First-principles data

Crystal  Space group  Theory  Result
La2MgRh5B2 (lanthanum magnesium rhodium boride)  P4/mbm, #127  DFT (r2SCAN)  size of the Mg NMR quadrupolar coupling C_Q 1.86 MHz; position of the highest-frequency peak in the magnesium NQR spectrum 0.557 MHz; principal component of the electric field gradient at the boron site 0.42 ×10²¹ V/m²; boron electric field gradient (EFG) asymmetry parameter 0.56; size of the B NMR quadrupolar coupling C_Q 0.408 MHz; position of the highest-frequency peak in the boron NQR spectrum 0.214 MHz
EuMg3Ge3  Cmcm  DFT (r2SCAN)  Ge 4p electron count per atom (filled states) 3.7; normalized first moment of the occupied Ge 4p projected density of states about E_F -3.05 eV